DFT results

Calculations on the reaction P=O + HF → P(F)-OH of one molecule with one P=O bond in phosphosilicate glass (PSG) with P:Si = 1:8 (Si32P4O74 model) (at one 1.45 Å bond picked for a low transition state, with the attacked P bonded to 4 O, and the double bond's O to 1 P, with the molecule beside it, before it reacts) with r2SCAN+rVV10 (remark: the glass is a bond-switching model) yield an atoms-in-molecules (AIM) charge on the P undergoing attack of 3.80 e, a Bader net atomic charge q(O) of the double-bond oxygen of -1.46 e, a Bader effective charge of the F atom originating from the molecule of -0.82 e and a QTAIM charge of the transferred H atom of 0.74 e.
Calculations on the reaction P=O + NH3 → P(NH2)-OH of one molecule with one P=O bond in Si28B6P4O75 glass (a borophosphosilicate with Si, B and P in the atomic proportions 14:3:2) (at one 1.45 Å bond picked for a low transition state, with the attacked P bonded to O at 1.45, O at 1.56, O at 1.57 and O at 1.58 Å, and the double bond's O to P at 1.45 Å, the 2nd of 2 such, with the molecule beside it, before it reacts) with r2SCAN+rVV10 (remark: the glass is a bond-switching model) yield an atoms-in-molecules (AIM) charge on the P undergoing attack of 3.77 e, a Bader net atomic charge q(O) of the double-bond oxygen of -1.46 e, a Bader effective charge of the N atom originating from the molecule of -1.20 e and a QTAIM charge of the transferred H atom of 0.42 e.